* bixbyite In2O3 (Ia-3), N on O's site next to a vacancy of In, charge 0, spin 1, on the In site with 6 O at a mean 2.19 Å, about C1 symmetry: HSE06 (remark: such values missed their lab check; not corrected for spin contamination) spin-spin contribution to the zero-field splitting D 33186 MHz, magnitude of the spin-spin contribution to the fine-structure parameter E 358 MHz
* quartz (silicon dioxide) (P3₂21, No. 154), K-C pair (Kᵢ–C_O), charge +1, spin 1, about C1 symmetry: PBEsol on HSE06 geometries (remark: such values missed their lab check; not corrected for spin contamination) spin-spin contribution to the zero-field splitting D 21428 MHz, magnitude of the spin-spin contribution to the fine-structure parameter E 160 MHz
* 4H-SiC (P63mc), Ca on Si's site, 4H polytype, charge +1, spin 3/2, on the quasi-cubic site of Si, about Cs symmetry: DD-PBE0 on HSE06 geometries (remark: such values missed their lab check; a state with opposed spins is lower; the ground state is unsure; not corrected for spin contamination; values under 150 MHz may be the supercell's; D's sign means little) spin-spin contribution to the zero-field splitting D -213 MHz, magnitude of the spin-spin contribution to the fine-structure parameter E 62 MHz